Computed values

formula	functional	remark	point-defect segregation energy from bulk RhAl (negative if exothermic) [eV]
in-plane migration of the substitutional Ti plus Al-site vacancy pair along the Σ3 (112)[1-10] symmetric tilt boundary of RhAl with the CsCl structure	RPBE	not checked against measurements	0.01